Q: What does r²SCAN+rVV10 give for NaNbO2 (No. 194)?
A: The theoretical density is 5.59 g/cm^3, the energy above the convex hull of competing phases is 57 meV atom⁻¹ and the E_coh is 5.86 eV per atom.

Task: estimate the r²SCAN+rVV10 result for CaGa2As2 (No. 194).
Answer: magnetization M 0.00 μB per atom

As measured, Mg2NiH4 (low-temperature monoclinic, C2/c) has a band gap of 1.68 eV (powder, resistivity and reflection).
Task: estimate the r2SCAN meta-GGA result for Mg2NiH4 (magnesium nickel hydride) (No. 114).
Answer: calculated minimum direct energy gap 1.88 eV

Q: What does r2SCAN meta-GGA give for CaZnIn (No. 194)?
A: The formation enthalpy is -0.45 eV per atom.